Sr2Pd2Au2As2BiSb (Imma, #74) / r2SCAN / Bi–neighbour distance averaged over the 5 closest atoms: 2.801 angstrom